First-principles data

With optB88-vdW//rev-vdW-DF2, we obtain for the reaction SiH3CH2CHCH2* → CH2CHCH2* + SiH3* on Co/Si-terminated CoSi2(110) (remark: the same calculation in rev-vdW-DF2 missed its lab check; the path may rise further; it probably has a faster way to split; only an estimate, as no saddle converged) an activation barrier relative to the adsorbed reactant of 1.23 eV and an energy of the activated complex relative to the reactant in the gas phase of -0.25 eV.
Calculations on an O atom (bonded to Ru, and to Ta of the surface; one of 4 alike) of intact adsorbed RuO4 on bare cubic TaN(100), distorted (coverage 0.65 per nm²) with PBEsol ΔSCF on r2SCAN+rVV10 geometries (remark: its lab check passed, but had no case like this; the thin slab distorts; the surface is metastable, as it has a lower form; partly dissociated, with a bond stretched by over 18%; may be in another magnetic state; the slab is probably too thin, so it may be 0.4 eV off; a bond of the surface opens) yield an O 1s BE (vs. EF, one-point calibration to experiment) of 530.30 eV.
With r2SCAN, we obtain for an additional Cl atom in a-Ti42C17N41 (mean over cells) (remark: not checked against measurements; the glass itself settled at a saddle, which makes this unsure; a site's energy may be too low, if the glass itself settled; a most stable site has a host atom moved to another place, and a lower one may have been missed; an unconverged hop may be higher; leaves out a cell with no converged saddle; a learned potential made the glass) a zero-point energy correction to the activation energy for diffusion of 0.00 eV.
With harmonic transition-state theory on rev-vdW-DF2, we obtain for the reaction Al(CH3)2Cl* → Al(CH3)Cl* + CH3* on Al-terminated RuAl(100) precovered with 6.5 CH3 per nm² (1.07 nm² cell) (remark: this method missed its lab check on clean surfaces' barriers; an adsorbed state may be short-lived; the saddle has no imaginary mode on a rigid slab; the layer rearranges into a higher form than its reference, and a lower one may exist; may be too fast, as any rise to the separated fragments isn't counted) a log10 k_fwd (s⁻¹) at 200 °C of -4.2, a log10 k_fwd (s⁻¹) at 300 °C of -1.7 and a log10 k_fwd (s⁻¹) at 400 °C of 0.1.
Calculations on CH3C(O)2CHC(CH2)O* + O* -> CH3C(O)2CHC(CH)O* + OH* on Rh (100) with harmonic transition-state theory on rev-vdW-DF2 (remark: this method missed its lab check on barriers) yield a common logarithm of the rate constant of the forward reaction in s⁻¹ per site, at 200 °C and unit coverages of -0.3, a common logarithm of the rate constant of the forward reaction in s⁻¹ per site, at 300 °C and unit coverages of 2.0, a common logarithm of the rate constant of the forward reaction in s⁻¹ per site, at 400 °C and unit coverages of 3.6 and a log10 of the site-normalized backward rate constant in s⁻¹ at unit coverages, 300 °C of 4.1.
Calculations on Ba_Hf-V_O in m-HfO2 (charge -1, spin 1/2, on the O site with 3 Hf at a mean 2.08 Å, about C1 symmetry, nucleus: Hf with 6 O at 2.07 to 2.19 Å, with the most spin) with HSE06 yield a site spin magnetisation (Voronoi-cell integration) of 0.293 electrons, a site-projected net spin of s character (PAW sphere) of 0.007 electrons, a p contribution to the site's PAW-sphere spin magnetisation of 0.010 electrons and a Nd↑ − Nd↓ in the atom's PAW sphere of 0.129 electrons.
Calculations on adsorbed AlI3 on Al-terminated Al3Ti(110) carrying 15.0 pre-adsorbed F per nm² (1.4 nm² cell) with rev-vdW-DF2 (remark: this method missed its lab check on clean surfaces; the surface itself rearranges; it may split as it lands; an adsorbed state may be short-lived; the layer has a lower arrangement that the search missed; may include a further rebuilding of the surface; it binds differently on the clean surface) yield a change in adsorption energy relative to the clean surface (positive = weaker binding) of 1.29 eV.
With RPBE//rev-vdW-DF2, we obtain for the reaction 92/5 Ti5Si3(s) + Ti(N(CH3)2)4(g) → 69/5 Ti5Si4(s) + 12 TiH2(s) + 8 TiC(s) + 4 TiN(s) (remark: this method missed its lab check, putting depositions too far uphill) an electronic energy change of the reaction, ΔE of -17.96 eV, a reaction free energy at 200 °C with each gas at 1 bar of -16.63 eV, a reaction free energy at 300 °C with each gas at 1 bar of -15.96 eV and a reaction free energy at 400 °C with each gas at 1 bar of -15.27 eV.
Calculations on the reaction SiH3(g) + H* → SiH4(g) (abstraction by a radical) at a surface Si atom on H-saturated 3C-SiC(001) (2×1) surface (1.52 nm² cell) with transition-state theory on ωB97M-V//r2SCAN+rVV10 (remark: r2SCAN+rVV10 missed its lab check on barriers; a barrierless path may exist) yield a log10(rate/s⁻¹) per free site from the gas at 1 Torr, 1100 °C of 4.0, a log10(rate/s⁻¹) per free site from the gas at 1 Torr, 1350 °C of 4.2 and a log10(rate/s⁻¹) per free site from the gas at 1 Torr, 1600 °C of 4.4.
Calculations on Ru substituting for Si at the coincidence interface of C54 TiSi2(001) with Ti-terminated TiN(111) (one solute atom per 1.38 nm², matched at 7:19 surface cells, rotated by 4.2°, TiN strained by -3.1% and -3.6%, with a the shortest axis and c the longest) with PBEsol (remark: the same calculation in r2SCAN missed its lab check; an idealized interface, with no sites tried inside the TiN; may depend strongly on the coverage; the host has moments that may be an artifact; the interface was relaxed in a higher electronic state; the conductor would break within itself first) yield a Rice-Wang change in cleavage work per impurity atom (negative when embrittling), impurity left on the TiSi2 side of the cleaved interface of -0.04 eV.
Calculations on (CH3)2NNH2 on the (110) surface of molybdenum precovered with 10.7 oxygen atoms per nm² (1.12 nm² cell) with rev-vdW-DF2 (remark: the layer rearranges into a higher form than its reference, and a lower one may exist; the layer has a lower arrangement that the search missed) yield a shortest N-Mo distance (adsorbate N, surface Mo) of 2.30 Å, an adsorbate C–N bond length of 1.49 Å and a N–N bond length in the adsorbate of 1.48 Å.
Calculations on an added O atom (bonded to 2 Si at 1.61 to 1.79 Å with an angle of 148°; 2.6 Å into the amorphous Si3N4 from the interface) at interstitial O (charge -2; 2.6 Å into the amorphous Si3N4 from the interface) in a stack of SiO2 on Si3N4 with PBEsol ΔSCF on HSE06 geometries (remark: atoms' shifts narrowly missed their lab check; one small model of the interface; includes this model's interface dipole) yield an O 1s BE shift (reference: mean peak position inside the amorphous SiO2, defect absent) of -2.61 eV, an O 1s core-level shift in the initial-state approximation, relative to the average for atoms inside the amorphous SiO2 in the absence of the defect of -1.65 eV and an O 1s CLS, screening part (ref. mean line inside defect-free a-SiO2) of -0.96 eV.
With r2SCAN+rVV10, we obtain for As_i in orthorhombic Sb2Se3 a nearest-neighbour distance dNN of As (neighbour: Se), charge +3 of 2.35 Å, a nearest-neighbour distance dNN of As (neighbour: Se), charge +1 of 2.39 Å, a nearest-neighbour distance dNN of As (neighbour: Se), charge -1 of 2.33 Å and a nearest-neighbour distance dNN of As (neighbour: Se), charge -3 of 2.49 Å.
Calculations on IPA adsorbed on bare Ni(111) (coverage 1.20 per nm², intact) with rev-vdW-DF2 yield a shortest adsorbate–surface O–Ni distance of 2.10 Å.
With harmonic transition-state theory on optB88-vdW//rev-vdW-DF2, we obtain for (CH3)2NNH2* dissociation into N(CH3)2* and NH2* on Ru(0001) with 9.8 preadsorbed NH per nm² (1.02 nm² cell) (remark: the same calculation in rev-vdW-DF2 missed its lab check on clean surfaces' barriers; the layer rearranges into a higher form than its reference, and a lower one may exist; may be too fast, as any rise to the separated fragments isn't counted) a log10 k_fwd (s⁻¹) at 200 °C of 4.1, a log10 k_fwd (s⁻¹) at 300 °C of 5.2 and a log10 k_fwd (s⁻¹) at 400 °C of 6.1.
Calculations on vacancy-mediated migration of Ir in AlNi in Pm-3m (starting from Ir on Al's site and a vacancy of Al, whose lowest pair has Ir moved to Ni's site) with optB86b-vdW on r2SCAN geometries (remark: the same calculation in r2SCAN missed its lab check; a lower, disordered structure isn't counted; an upper bound) yield a diffusion activation energy at constant vacancy concentration of 1.71 eV.
With HSE06, we obtain for Ag_i in alpha-Al2O3 (charge +2, spin 1/2, about Ci symmetry, nucleus: O with 4 Al at 1.89 to 2.13 Å and 1 Ag at 2.18 Å, 2.18 Å from the atom with the most spin, mean of 2 alike) an a_iso(¹⁷O) of 6.80 MHz, an axial component of the ¹⁷O hyperfine tensor, (A∥ − A_iso)/2 of 0.38 MHz, an e²qQ/h for ¹⁷O of 2.04 MHz, a η_EFG of 0.76, a site spin magnetisation (Voronoi-cell integration) of -0.009 electrons and a site-projected net spin of s character (PAW sphere) of -0.001 electrons.
With PBEsol on HSE06 geometries, we obtain for P on In's site next to Si on In's site in zinc-blende InP in F-43m (charge +2, spin 1/2, about Cs symmetry, nucleus: P with 1 Si at 2.28 Å and 2 In at 2.62 Å, with the most spin) a site spin magnetisation (Voronoi-cell integration) of 0.302 electrons.
Calculations on SF6 adsorbed on a bare GaAs(110) slab (coverage 0.74 per nm², intact) with HSE06-D3//r2SCAN+rVV10 (remark: the same calculation in r2SCAN+rVV10 missed its lab check; at best metastable, as a reacted form is lower in r2SCAN+rVV10) yield an adsorption energy E_ads (negative = exothermic) of -0.28 eV.
With LAK on r2SCAN geometries, we obtain for an O atom (bonded to 2 Ga and 2 Zn; 2.49 Å from the defect) at an O vacancy (charge 0; the missing O was bonded to 2 Ga and 1 Zn; nearest metals Ga at 1.3 Å, Ga at 1.5 Å, Zn at 3.1 Å, Ga at 3.9 Å and In at 3.9 Å) in low-density amorphous InGaZnO4 (5.24 g/cm³) (remark: such values missed their lab check; a learned potential made the glass) an electric quadrupole coupling constant C_Q of the O-17 nucleus of -2.72 MHz.
With rev-vdW-DF2, we obtain for an ordered monolayer of the sulfonic acid C8H18O3S (R-SO3H → RSO3* + ½ H2, R = octyl) on bare Ta(110) (3.72 molecules per nm², 2 per cell) (remark: this kind of calculation missed its lab check; such changes were mostly too negative; its size may be too small, as electrons may leak into the layer) a ΔΦ of -3.28 eV.
Calculations on Y-doped layered hexagonal Al0.67Sc0.33N (16.7% of cation sites, layers held flat) (clamped to the wurtzite phase's (0001) plane at +1% biaxial strain, one quasi-random Al24Sc16Y8N48 cell) with HSE06 on r2SCAN+rVV10 geometries (remark: not checked against measurements) yield an energy relative to the wurtzite film of 129.1 meV per formula unit.
Calculations on the aqueous cleavage of the Si-N bond of Si(OH)F2-NHSiH3 (a cluster model of silicon nitride) by HF2⁻ with NH4⁺ (3 further explicit waters, etchant at 1 mol/L, its parts already together, associative path) with PBE0-D3(BJ)/SMD//B3LYP-D4 (remark: this method missed its lab check; ωB97M-V's Si-N barriers are far below those from measured etch rates) yield a ΔG‡ at 25 °C (maximum rise in G from the reactants or any prior minimum) of 33.7 kJ/mol and a lg(k/s⁻¹) per bond from Eyring theory at 25 °C and c(preassociated etchant) = 1 mol/L of 6.9.
Calculations on a free-standing 0.84 nm diameter [0001] nanowire of Ni2Al3 in P-3m1 (20 atoms per repeat, as Al12Ni8) with r2SCAN (remark: this method missed its lab check on elements' work functions) yield an electron work function of 4.54 eV.
With r2SCAN+rVV10, we obtain for the reaction Mg-O-H* + Sn(NMe2)4 → Mg-O-Sn(NMe2)3* + HNMe2 (next cycle's ligand exchange; following O-H* + MgCp2 → O-Mg(C5H5)* + CpH and then O-Mg(C5H5)* + H2O → O-Mg(OH)* + CpH; the grafted Mg is bonded to two O and one OH of the surface) on α-cristobalite SiO2(101) with 4.9 single silanols per nm² (1.63 nm² cell) (remark: the reference surface relaxed to a lower form; the starting fragment isn't quite the equation's) a change in outward dipole moment per cell from the pre-reaction to the post-reaction surface (any gaseous product removed) of -0.05 e Å.
With PBEsol ΔSCF on r2SCAN+rVV10 geometries, we obtain for a Mo atom (in F5Mo; bonded to 5 F, and to O of the surface) of reacted MoF6 (split into F5Mo (on O and W) and F (on W)) on W(110), with half a layer of O in threefold hollows (2×1) (coverage 0.88 per nm²) (remark: not checked against measurements; other products may be lower; less sure for a transition metal in a compound) a XPS chemical shift of Mo 3d5/2 vs. Mo bonded to 6 F in MoF6(g) (adsorbate-free surface work function added) of -7.45 eV.
With HSE06 ΔSCF on r2SCAN geometries, we obtain for an O atom (neighbours Zn at 1.95 Å (which has 4 O), Zn at 1.95 Å (4 O), Zn at 2.03 Å (5 O), Zn at 2.29 Å (4 O); 3.33 Å from the defect) at an O vacancy holding one H (charge +1; as H on metal; the missing O was bonded to 1 In and 3 Zn; nearest metals Zn at 2.1 Å, Zn at 2.2 Å, Zn at 2.4 Å, In at 2.4 Å and Zn at 3.1 Å) in amorphous oxide of In and Zn in the atomic ratio 1:5 (remark: not checked against measurements; a learned potential made the glass; without the cell's charged background, about 0.2 eV higher per unit of positive charge) an EB(O 1s) − ⟨EB(O 1s, defect-free film)⟩ of 0.05 eV.
Calculations on the gas-phase reaction RhF6 + CH3OH → Rh(CH3O)F5 + HF with PBE0-D3(BJ)//ωB97X-D3(BJ) (remark: the same calculation in ωB97M-V missed its lab check on activation energies; spin-contaminated; part of the path wasn't followed, so the barrier may be higher) yield a doublet TS enthalpy relative to isolated reactants (T = 298 K) of 54.4 kJ/mol.
With r2SCAN+rVV10 with PBEsol's Born charges and ε∞, we obtain for (La, W) co-doped anatase TiO2 (2 La_Ti + 1 W_Ti in 8 f.u.) (lowest arrangement found, stress-free, space group P1, the ideal anatase cell's axes a ≤ b, single domain at 0 K and fixed strain) (remark: this method missed its lab check; the anatase cell is probably only metastable; the anatase cell is partly reconstructed; another form of the cell is lower in this method) a lowest principal static dielectric constant of 13.9, an intermediate principal static relative permittivity of 17.8 and a max. principal static k-value of 24.7.
Calculations on the gas-phase reaction GeH2(NH2)2 + NH3 → GeH(NH2)3 + H2 with r2SCAN-D4//ωB97X-D3(BJ) (remark: the same calculation in ωB97M-V missed its lab check on activation energies) yield a 298 K activation enthalpy for the singlet channel measured from the separated-reactant asymptote of 143.2 kJ/mol.
Calculations on Li_Ga-F_i in GaN (net spin 0 μB at charge -1 and 1 μB at charge -2) with DD-r2SCAN (remark: a lower electronic state was found; one vibration describes it poorly; from an extrapolated curve; such values missed their lab check) yield a HR factor, q = -2, starting at the q = -1 geometry of 110.
With DD-PBE0 on HSE06 geometries, we obtain for Mo_In-F_i in bixbyite In2O3 (charge 0, spin 1, on the In site with 6 O at a mean 2.19 Å, about C1 symmetry, nucleus: In with 6 O at 2.13 to 2.25 Å, 3.34 Å from the atom with the most spin) an e²Qq/h of ¹¹⁵In of 153 MHz and a site spin magnetisation (Voronoi-cell integration) of 0.011 electrons.